DFT results

## molybdenum mononitride (space group Pnma), O hopping between interstitial positions, at rest O takes a site of N and pushes that atom out, in the fastest direction, along [010]
PBEsol + harmonic transition-state theory on rescaled r2SCAN geometries and vibrations results
remark: not checked against measurements; the lowest interstitial has a host atom off its site, which may take a high barrier to reach; in the undisturbed crystal it would dissolve less, bind to vacancies much more strongly and perhaps move faster; the small cell strains the saddle, raising its energy; one saddle of the network is mostly a move of host atoms, with an assumed prefactor; one hop wasn't confirmed by a DFT saddle, so a barrier may be higher; a lower path may have been missed; most of the impurity would be trapped at vacancies, so a measured diffusivity would be lower; reaching this path from the most stable site may cost more
log10 diffusivity (m²/s, T = 100 °C): -42.9
log10 diffusivity (m²/s, T = 400 °C): -27.1
log10 diffusivity (m²/s, T = 800 °C): -19.7
apparent activation energy of the diffusion coefficient at 400 °C: 2.64 eV
log10 of the diffusion pre-exponential factor D0 (m²/s) at 400 °C: -7.3

## titanium disilicide (space group Cmcm), Br hopping between interstitial positions, at rest Br takes a site of Si and pushes that atom out, in the slowest direction, along [010]
r2SCAN+rVV10 + harmonic transition-state theory on rescaled r2SCAN geometries and vibrations results
remark: not checked against measurements; the lowest interstitial has a host atom off its site, which may take a high barrier to reach; the small cell strains the saddle, raising its energy; the barrier for three-dimensional diffusion is at rougher settings; one hop wasn't confirmed by a DFT saddle, so a barrier may be higher; a lower path may have been missed; most of the impurity would be trapped at vacancies, so a measured diffusivity would be lower; reaching this path from the most stable site may cost more
log10 diffusivity (m²/s, T = 100 °C): -35.4
log10 diffusivity (m²/s, T = 400 °C): -22.7
log10 diffusivity (m²/s, T = 800 °C): -16.8
apparent activation energy of the diffusion coefficient at 400 °C: 2.11 eV
log10 of the diffusion pre-exponential factor D0 (m²/s) at 400 °C: -6.9